Simulation summary

compound & case & method & remark & result \\
\hline
extra O atom at an interstitial site near the amorphous HfO2/amorphous Al2O3 interface & 4.4 Å into the amorphous HfO2 from interface 2, bonded to 1 Hf + 2 O at charge +2, bonded to 3 Hf at charge -2 & HSE06 hybrid DFT & one site in one model; one charge is only metastable; the glass itself may hold the carrier; this method missed its lab check & transition level above valence band of amorphous HfO2 (+2/+1) -0.06 eV; transition level below conduction band of amorphous HfO2 (+2/+1) 5.62 eV; transition level above valence band of amorphous Al2O3 (+2/+1) -0.33 eV; transition level below conduction band of amorphous Al2O3 (+2/+1) 5.76 eV \\
an O vacancy with added S near the interface of amorphous HfO2 on amorphous SiO2 & 0.3 Å into the amorphous HfO2 from interface 1 & HISS & one site in one model; a metastable level in HSE06; includes a wider rearrangement of the stack; an unsure charge correction; the same calculation in HSE06 missed its lab check & transition level above valence band of amorphous HfO2 (+3/+2) 1.54 eV \\
In vacancy near the HfO2/InAs(001) interface with In termination & 0.2 Å into the InAs from interface 2, the lower cation-terminated (001) face of InAs against HfO2, at a site bonded to 2 As + 3 O & HSE06 hybrid DFT & one site in one model; one charge is only metastable; includes a wider rearrangement of the stack; the carrier is trapped on other atoms nearby; the defect moves or rebonds away from this site; not converged with the cell's size; this method missed its lab check & transition level above valence band of amorphous HfO2 (0/-1) 1.97 eV; transition level below conduction band of amorphous HfO2 (0/-1) 3.58 eV \\
substitutional nitrogen (N_O) near the interface in an amorphous HfO2-on-InGa3Zn2O8 stack, both layers amorphous & 1.1 Å into the amorphous HfO2 from interface 1, at a site bonded to 3 Hf & HSE06 hybrid DFT & one site in one model; a metastable level; includes a wider rearrangement of the stack; not converged with the cell's size; this method missed its lab check & transition level above valence band of amorphous HfO2 (+3/+2) 2.23 eV; transition level below conduction band of amorphous HfO2 (+3/+2) 3.33 eV; transition level above valence band of amorphous InGa3Zn2O8 (+2/+1) 2.41 eV; transition level below conduction band of amorphous InGa3Zn2O8 (+2/+1) 0.45 eV; transition level above valence band of amorphous HfO2 (+2/+1) 1.85 eV; transition level below conduction band of amorphous HfO2 (+2/+1) 3.70 eV \\